Ra3Pa2O7 (I4/mmm) was studied in HSE, where its calculated direct gap Eg^dir equals 0.73 eV.

Within r2SCAN+U, ThPu2F11 (Ibam) is found to have a heat of formation of -4.1 eV/atom.